Calculated properties

Q: What does PBEsol give for PbGe in F-43m, no. 216 (P = 4.5 GPa)?
A: The density of states at the Fermi level is 0.138 states/eV per atom.

Task: estimate the PBE result for PtFe5 in Cmmm, no. 65.
Answer: density of states at the Fermi level 0.622 states/eV per atom, spin polarisation near the Fermi level -49.82 % and largest spin moment on one atom 2.731 μB

Task: estimate the r²SCAN result for Pb2ZnH6 in I4/mmm, no. 139.
Answer: density of states at the Fermi level 0.113 states/eV per atom

Q: What does PBE give for Au7Ag in Pmmm (+1.5% uniaxial strain along [001])?
A: The density of states at the Fermi level is 0.293 states/eV per atom.

Task: estimate the PBE result for TiVSi2 in Cmmm, no. 65.
Answer: density of states at the Fermi level 0.662 states/eV per atom and mean Fermi velocity 3.314 10⁵ m/s

Task: estimate the PBE result for Tl2CS in R-3m.
Answer: density of states at the Fermi level 0.542 states/eV per atom and mean Fermi velocity 6.125 10⁵ m/s

Q: What does r²SCAN give for BiInSb2Te6 in R3m?
A: The density of states at the Fermi level is 0.011 states/eV per atom.

Q: What does optB86b-vdW give for MnWCoNi in Fmmm, no. 69 ((001) biaxial strain, ε = +1.5%)?
A: The density of states at the Fermi level is 1.288 states/eV per atom.

Task: estimate the RPBE result for Li2PdIn in F-43m (+2% uniaxial strain along [111]).
Answer: density of states at the Fermi level 0.397 states/eV per atom, mean Fermi velocity 8.534 10⁵ m/s, energy relative to the unstrained cell 2.151 meV/atom and uniaxial stress, positive in tension 1.687 GPa

Task: estimate the PBE result for BaCaRuO4 in I4mm, no. 107.
Answer: density of states at the Fermi level 0.526 states/eV per atom, spin polarisation near the Fermi level 21.63 % and largest spin moment on one atom 0.691 μB

Task: estimate the LDA result for Fe3NiN in Pm-3m (-0.75% uniaxial strain along [110]).
Answer: density of states at the Fermi level 1.381 states/eV per atom, spin polarisation near the Fermi level -43.71 % and largest spin moment on one atom 1.782 μB

Task: estimate the PBE+D3(BJ) result for YVSe4 in P-6m2, no. 187 (remark: doubtful).
Answer: density of states at the Fermi level 0.771 states/eV per atom